First-principles data

crystal & symmetry & method & shear modulus [GPa] & Young's modulus [GPa] \\
\hline
As2 Ba1 Fe2 & I4/mmm & r2SCAN & 36 & 90 \\
Li1 Ni2 Si1 & Fm$\bar{3}$m & r2SCAN & 70 & 183 \\
Ga1 K1 Te2 & I4/mcm & r2SCAN+rVV10 & 15 & 38 \\
Hf1 N3 Sc1 Zr1 & Imm2 & r2SCAN & 179 & 435 \\